With hybrid DFT (HSE06), we obtain for TiLa2CaP4 in P2/m, monoclinic (remark: doubtful: it includes the strain energy of another functional's geometry) an E_form of -1.34 eV per atom.
Calculations on UPO in P4/nmm, tetragonal with SevenNet-l3i5 (machine-learned potential) yield an E_form of -1.81 eV per atom.
Calculations on PdTi in P4/nmm, tetragonal with DFT (r2SCAN) yield an E_form of -0.54 eV per atom.
Calculations on Pb3CdS3Se in R3m, rhombohedral with SevenNet-l3i5 (machine-learned potential) yield an E_form of -0.53 eV per atom.
Calculations on ordered Sn0.25Ge0.75S0.5Te0.5 in R-3m, rhombohedral with DFT (r2SCAN) yield an E_form of -0.11 eV per atom.
With DFT (PBEsol), we obtain for TiMn2NiO6 in R3, rhombohedral an E_form of -1.91 eV per atom.
Calculations on HfK2Cs2S4 in C222, orthorhombic with hybrid DFT (HSE06) yield an E_form of -1.43 eV per atom.
With MACE-MPA-0 (machine-learned potential), we obtain for GaAlTa6P in P-6, hexagonal an E_form of -0.40 eV per atom.